DFT results

c-BN, interstitial Cu atom (Cu<sub>i</sub>), net charge -1 e; DFT-PBEsol (remark: from a small supercell, whose images affect the defect strongly); shortest Cu–B interatomic distance: 1.72 Å; k<sub>stretch</sub>(Cu–B) for the nearest B: 23.6 eV/Å²; shortest Cu–N interatomic distance: 1.76 Å; k<sub>stretch</sub>(Cu–N) for the nearest N: 24.6 eV/Å²; distance from Cu to each of its 2nd to 3rd closest N neighbors: 1.81 Å; bond-stretching force constant between copper and each of its 2nd to 3rd closest nitrogen atoms: 17.3 eV/Å²